## CuCrO2 [Cmcm], +1.5% uniaxial strain along [100]
PBEsol+DMFT results
max. long-lived d moment (PM state): 2.894 Bohr magnetons
highest instantaneous on-site magnetic moment of the d electrons: 3.043 Bohr magnetons

## Ge1 O4 Rh1 [Cmmm], uniaxial ε_[010] = +2%, ε⊥ = 0
MACE-MPA-0 (machine-learned potential) results
E(ε) − E(0): 4.421 meV per atom
uniaxial stress σ (positive in tension): 6.656 GPa

## S1 Se1 Zr1 [P3m1]
rev-vdW-DF2 results
theoretical Eg (direct): 1.223 eV

## B3 N2 Sb1 [R32]
SCAN0 results
theoretical VBM–CBM gap: 1.85 eV